| compound | case | theory | remark | ΔE = E_final − E_initial [eV] |
|---|---|---|---|---|
| regular Zr–O bond near the interface between amorphous Al2O3 and amorphous ZrO2 on top of it | 1.3 Å into the amorphous ZrO2 from interface 1, total charge 0, reaction: Zr-O + H2 → Zr-H + H-O | HISS | one path at one site in one model; an end point may not be fully relaxed; the path dips below its end; not checked against measurements | -0.49 |
| near-interface oxygen vacancy in a-HfO2/a-SiO2, structural model 2 | 1.8 Å into the amorphous HfO2 from interface 1, total charge 0, reaction: among the atoms of the O vacancy + H2, a step that breaks Hf-O, Hf-O, Hf-H, Hf-H, Hf-O and Hf-O and forms Hf-H, Hf-H, Hf-O and Hf-H | r2SCAN+rVV10 | one path at one site in one model; not checked against measurements | -0.74 |